V6RuPd (Pm-3, no. 200), Vac_Ru× defect, 32-atom simulation cell, with respect to the elemental phases / r²SCAN+D3(BJ) / E_form 4.9 eV
Ba2CdB2O6 (C2/m) / mBEEF / calculated min. direct gap 4.085 eV
InAlTe2 (R3m) / LDA (remark: doubtful: it includes the strain energy of another functional's geometry) / E_form -0.3 eV/atom
Sr2HgAsSb(100) surface (Cmc21, no. 36), 6.9 Å thick film / HSE06 / avg. NN distance rNN 2.884 Å / slab thickness d between the centres of the outermost atoms 6.378 Å / smallest interatomic separation 2.554 Å
Ti4AuN3 (P63/mmc, no. 194) / HSE06 / DOS within ~0.4 eV of EF 0.305 states/eV per atom / arithmetic mean of the Voigt and Reuss shear moduli 119.2 GPa / VRH Young's modulus 306.2 GPa / elastic tensor component C11 433.3 GPa / elastic tensor component C12 137.9 GPa / elastic tensor component C13 144.4 GPa
ScAl3N4 (Amm2) / DD-RSH-CAM / calculated max. energy gap near EF 4.916 eV / calculated electronic gap between occupied and empty levels 4.916 eV
HfTaSe3Te (P3m1, no. 156) / r²SCAN+rVV10+SOC / DOS within ~0.4 eV of EF 0.359 states/eV per atom
CaIrGa4 (Pmma, no. 51), Hg_Ga defect (next to 2 Ca, 8 Ga and 2 Ir), 1-in-16 replacement / r²SCAN / ΔE_sub 0.6 eV
TeSe5 (C2, no. 5), V_Te× defect, supercell of 36 atoms / PBEsol (remark: doubtful) / net magnetic moment of the simulation cell (spin only) 0.289 μ_B / largest single-site spin moment (m_max) 0.048 μ_B
HfZr2Ti5N8 (R3m, no. 160) / PBEsol+DMFT / maximum dynamically screened moment of a d shell in the paramagnetic state 0.104 μ_B / highest instantaneous on-site magnetic moment of the d electrons 1.436 μ_B
SrTa2V2O11 (Cm), Nb substituting for Ta (site 2 of 2), 1 in 4 / r²SCAN (remark: doubtful) / ΔE_sub 0.8 eV
CrNi5Zn4(110) surface (P4/mmm, no. 123), 5.5 Å thick film / r²SCAN (remark: doubtful: the cells may be in different spin or electronic states, so their differences needn't come from the stated change) / γ_surf 1.8 J/m^2
VWFe2 (P4/mmm, no. 123) / PBEsol / elastic tensor component C13 191.8 GPa / elastic tensor component C33 473.2 GPa / elastic tensor component C44 123.3 GPa / Poisson's ratio νH in the Hill approximation 0.311 / longitudinal sound speed in the polycrystalline material 6.205 km s⁻¹ / aggregate shear-wave velocity VS 3.252 km s⁻¹
chalcopyrite ZnSnP2 (I-42d, no. 122), Pd_Sn defect, 1-in-8 replacement / PBEsol (remark: doubtful) / ΔE_sub 1.1 eV
MoReS3Te (Pm, no. 6), two-dimensional crystal, N = 3 layers / LDA (remark: doubtful: the cells may differ in a second way, such as a distortion that only some of them made, so their differences needn't come from the stated change) / DOS within ~0.2 eV of EF 0.615 states/eV per atom
SrCoNiP2(100) surface (I-4m2, no. 119), 5.7 Å thick film / HSE06 (remark: doubtful) / work function 3.5 eV